Simulation summary

MgSnN2 (Pna21), holes / r²SCAN with spin–orbit coupling / maximum PF/τ at 300 K 11 ×10¹⁰ W/(m K² s) / maximum PF/τ at 600 K 28 ×10¹⁰ W/(m K² s) / maximum PF/τ at 900 K 41 ×10¹⁰ W/(m K² s)
KGaH<sub>4</sub> (Pnma), holes in the valence band / HSE06 with spin–orbit coupling / Seebeck coefficient (1e+18 cm⁻³ doping, 600 K) 762 μV K⁻¹ / Seebeck coefficient (1e+19 cm⁻³ doping, 600 K) 564 μV K⁻¹ / Seebeck coefficient (1e+20 cm⁻³ doping, 600 K) 367 μV K⁻¹ / Seebeck coefficient (1e+21 cm⁻³ doping, 600 K) 179 μV K⁻¹